r²SCAN run on Ag2O5Se (space group Pnnm, #58) finished: calculated direct band gap = 0.40 eV
HSE run on CsF6PdSr (space group Imma, #74) finished: calculated direct band gap = 3.25 eV